Calculations on orthorhombic silicon disulfide with r2SCAN+rVV10 yield a percent change of axes for 1 percent of volume (a) of 0.52, a percent change of axes for 1 percent of volume (b) of 0.41 and a percent change of axes for 1 percent of volume (c) of 0.07.

Calculations on holes in the valence band of ZnIn2Se2S2 (P1) with r2SCAN+SOC yield a Seebeck coefficient at 300 K (doping 1e+18 per cm³) of 477 μV/K, a Seebeck coefficient at 300 K (doping 1e+19 per cm³) of 286 μV/K, a Seebeck coefficient at 300 K (doping 1e+20 per cm³) of 135 μV/K and a Seebeck coefficient at 300 K (doping 1e+21 per cm³) of 59 μV/K.

With r2SCAN meta-GGA, we obtain for beta-bismuth trifluoride an isochoric specific heat at 298 K of 0.341 J/(g K).

Calculations on Fe2MoO4 (molybdenum ferrite) (C2/m) with r2SCAN+U (remark: without LO-TO splitting) yield a highest zone-center phonon of 673 cm-1.

With r2SCAN+SOC, we obtain for n-type carriers in InS (indium monosulfide) (R-3m) a Seebeck coefficient at 600 K (doping 1e+18 per cm³) of -368 μV/K, a Seebeck coefficient at 600 K (doping 1e+19 per cm³) of -183 μV/K and a Seebeck coefficient at 600 K (doping 1e+20 per cm³) of -61 μV/K.

With r2SCAN+U+rVV10, we obtain for FeI2 (C2/m) a rms displacement along one axis at 298 K (Fe) of 0.144 Å and a rms displacement along one axis at 298 K (I) of 0.136 Å.

With r2SCAN meta-GGA, we obtain for Ba3Hf2O7 (I4/mmm) (at 600 K) a frequency below which heat is carried (50%) of 60 cm-1 and a frequency below which heat is carried (90%) of 313 cm-1.

With HSE06+SOC, we obtain for n-type carriers in MgB12C2 (C2/c) a Seebeck coefficient at 900 K (doping 1e+18 per cm³) of -630 μV/K, a Seebeck coefficient at 900 K (doping 1e+19 per cm³) of -435 μV/K, a Seebeck coefficient at 900 K (doping 1e+20 per cm³) of -259 μV/K and a Seebeck coefficient at 900 K (doping 1e+21 per cm³) of -121 μV/K.

Calculations on Ca2Mn2Si4O11(OH)4·2H2O (C2) with r2SCAN+U and HSE06 (remark: signs depend on the cell's orientation) yield a piezoelectric strain coefficient (d14) of 1.6 pC/N, a piezoelectric strain coefficient (d16) of 1.2 pC/N, a piezoelectric strain coefficient (d21) of -0.6 pC/N, a piezoelectric strain coefficient (d22) of 0.9 pC/N, a piezoelectric strain coefficient (d23) of 0.4 pC/N and a piezoelectric strain coefficient (d25) of 2.4 pC/N.

Calculations on PdF3 (palladium trifluoride) (P321) with r2SCAN meta-GGA yield a mean on site force constant (Pd) of 424 N/m and a mean on site force constant (F) of 102 N/m.

With r2SCAN meta-GGA, we obtain for NaTiO(PO4) (P21/c) a rms displacement along one axis at 298 K (Na) of 0.144 Å, a rms displacement along one axis at 298 K (Ti) of 0.068 Å, a rms displacement along one axis at 298 K (P) of 0.063 Å and a rms displacement along one axis at 298 K (O) of 0.085 Å.

With HSE06+SOC, we obtain for holes in the valence band of Ba7SrTi8O24 (I4mm) a Seebeck coefficient at 900 K (doping 1e+18 per cm³) of 748 μV/K, a Seebeck coefficient at 900 K (doping 1e+19 per cm³) of 550 μV/K, a Seebeck coefficient at 900 K (doping 1e+20 per cm³) of 352 μV/K and a Seebeck coefficient at 900 K (doping 1e+21 per cm³) of 159 μV/K.

With r2SCAN+SOC, we obtain for n-type carriers in Sr3(BO3)2 (strontium orthoborate) (R-3c) a highest power factor over relaxation time (300 K) of 3.0 ×10¹⁰ W/(m K² s), a highest power factor over relaxation time (600 K) of 8.1 ×10¹⁰ W/(m K² s) and a highest power factor over relaxation time (900 K) of 15 ×10¹⁰ W/(m K² s).

Calculations on CaBiO3 (R3) (at 300 kelvin) with r2SCAN meta-GGA yield a cubic forces at classical thermal displacements percent of harmonic of 17, a four phonon percent of heat carrying phonons scattering of 7 and a tunnelling percent of conductivity of 10.

With HSE06 hybrid DFT, we obtain for Fe3BO6 (Pnma) an electronic permittivity of 5.00, a refractive index of 2.24, a birefringence of 0.100, a reflectance below the gap of 0.146 and an electronic polarisability of 13.1 Å³ per formula unit.

Calculations on NaGaTe2 (I4/mcm) with r2SCAN+rVV10 yield a highest phonon frequency of 240 cm-1, a mean phonon frequency of 113 cm-1, a Debye temperature of the mean phonon frequency of 216 K, a widest phonon gap of 9 cm-1, a zero point energy of 20.9 meV/atom and an isochoric specific heat at 298 K of 0.278 J/(g K).